DFT results

Hf2ZrTe5Se (Cm) was studied in optB88-vdW, where its volume equals 30.9 Å³ per atom. Hf3VN (Pm-3m) was studied in r2SCAN meta-GGA, where its volume equals 16.9 Å³ per atom. Within HSE12, ZrO2 (P42/nmc) (+2% axial strain in the [100] direction) is found to have a calculated band gap of 6.12 eV. In the lab, unstrained ZrO2 (tetragonal, P42/nmc) shows a band gap of 5.8 eV. Within DFT (PBEsol), AgHg2InSe2S2 (Fmm2) is found to have a volume of 26.2 Å³ per atom. ZrWMo2Si8 (P4/mmm) was studied in HSE06 hybrid DFT, where its volume equals 14.0 Å³ per atom. Zr3N2 (R-3m) (+1.2% axial strain in the [1-100] direction) was studied in HSEsol, where its volume equals 14.2 Å³ per atom. Ni2TiSi2 (I4/mmm) was studied in N12, where its density of states within about 0.2 eV of the Fermi level equals 0.742 states/eV per atom. Within optB88-vdW, InN (F-43m) (+1.6% biaxial strain in the (001) plane) is found to have an energy relative to the unstrained cell of 2.952 meV/atom and a mean in-plane stress, positive in tension of 1.899 GPa. Al2Cd2Se3Te2 (P-3m1) (at the lattice parameters of Mg2Al2Se3Te2) was studied in PET-OMAD-S+D3(BJ) (machine-learned potential), where its lowest optical phonon at the zone centre (negative if imaginary) equals 25.16 cm⁻¹. RhSrSi (P4/nmm) was studied in HSE06 hybrid DFT, where its elastic constant C33 equals 31.16 GPa, its elastic constant C44 equals 22.68 GPa, its Poisson's ratio (Hill average) equals 0.178, its longitudinal speed of sound in a polycrystal equals 4.205 km/s, its transverse speed of sound in a polycrystal equals 2.632 km/s and its elastic Debye temperature equals 297.5 K. Ag2Ba2S2Se (C2/m) was studied in DFT (PBEsol), where its lowest optical phonon at the zone centre (negative if imaginary) equals 54.67 cm⁻¹. AlIn4PAs4 (Imm2) was studied in HSEsol (remark: without LO-TO splitting), where its top optical phonon equals 363 cm⁻¹. Within SCAN0, AgLuRb2Cl6 (Fm-3m) is found to have a calculated smallest direct gap of 6.720 eV. Within r2SCAN meta-GGA, Sc2Rb2F4Br3Cl (I4mm) (ε_biax = -1.5% in the (001) plane) is found to have an energy relative to the unstrained cell of 4.683 meV/atom and a mean in-plane stress, positive in tension of -2.085 GPa. Within r2SCAN meta-GGA, ZnMg2O3 (Immm) (+0.8% axial strain in the [001] direction) is found to have a lattice constant a of 2.988 Å, a lattice constant b of 4.208 Å, a lattice constant c of 9.029 Å, a density of 4.739 g/cm³, a mean distance to the nearest neighbour of 2.099 Å and a shortest distance from Mg to its first shell of neighbours of 2.096 Å. CoLu (P21/m) was studied in MS-B86bl, where its calculated band gap equals 0.00 eV.